With r2SCAN+rVV10, we obtain for an In2ZrSe3(100) slab (P2_1/m, no. 11) a surface energy of 0.25 J/m².
Calculations on a RbSbTeSe(110) slab (P1, no. 1) with r2SCAN+rVV10 yield a surface energy of 0.24 J/m².
With r2SCAN, we obtain for a BaSnTeO6(10-12) slab (P312, no. 149) (remark: may be polar) a surface energy of 0.93 J/m².
Calculations on a Sc2B2Se(01-18) slab (R-3m, no. 166) with r2SCAN yield a surface energy of 1.18 J/m².
With r2SCAN, we obtain for a GeSiB2As4O13(010) slab (P2_1, no. 4) (remark: may be polar) a surface energy of 0.69 J/m².
Calculations on the (0001) surface of SrNi2Ge (P63/mmc) (no spin) with PBEsol yield a surface energy of 1.03 J/m².
With r2SCAN+rVV10, we obtain for the (110) surface of MgHgSn2As4 (I-4) a surface energy of 0.68 J/m².
With r2SCAN+rVV10, we obtain for a Bi2CuI7(001) slab (P1, no. 1) a surface energy of 0.15 J/m².
Calculations on a Ca2PtInGaAs3(10-11) slab (P3m1, no. 156) with r2SCAN+rVV10 yield a surface energy of 0.98 J/m².
Calculations on a BaSr3In6Ga2Ge15(01-12) slab (R3, no. 146) with r2SCAN (remark: may be polar) yield a surface energy of 0.72 J/m².
Calculations on the (221) surface of BaLaAlGeO6 (F-43m) with r2SCAN yield a surface energy of 1.47 J/m².
With r2SCAN+rVV10, we obtain for a Rb6PdGe4Cl24(100) slab (C2/m, no. 12) a surface energy of 0.16 J/m².
With r2SCAN+rVV10, we obtain for an AlBS3(100) slab (Cc, no. 9) a surface energy of 0.43 J/m².
With r2SCAN, we obtain for a Be2MoO4(010) slab (Pnma, no. 62) a surface energy of 0.56 J/m².
Calculations on the (111) surface of Ir8Pt8BeSi7 (F-43m) with r2SCAN yield a surface energy of 2.06 J/m².
Calculations on a Ru2AlSi(110) slab (Fm-3m, no. 225) with r2SCAN yield a surface energy of 2.26 J/m².
Calculations on an ordered In0.8Al0.2N(310) slab (Cmc2_1, no. 36) with r2SCAN+rVV10 yield a surface energy of 1.88 J/m².
With r2SCAN, we obtain for the (10-10) surface of ZrNbN2 (P63/mmc) a surface energy of 1.90 J/m².
With r2SCAN, we obtain for a Mg2ZrTa2O9(10-17) slab (R-3c, no. 167) a surface energy of 1.29 J/m².
With PBEsol, we obtain for a ScMnCo4Al2(113) slab (P4/mmm, no. 123) a surface energy of 2.52 J/m².
Calculations on an In2PN(110) slab (I-42d, no. 122) with r2SCAN yield a surface energy of 0.96 J/m².
With r2SCAN, we obtain for a MgAl2Ti3O10(100) slab (Amm2, no. 38) a surface energy of 1.15 J/m².
With r2SCAN, we obtain for a B19 MoIr(011) slab (Pmma, no. 51) a surface energy of 2.92 J/m².
With r2SCAN+rVV10, we obtain for a Cu2Se(001) slab (P4_32_12, no. 96) (remark: perhaps lowered by a distortion) a surface energy of 0.47 J/m².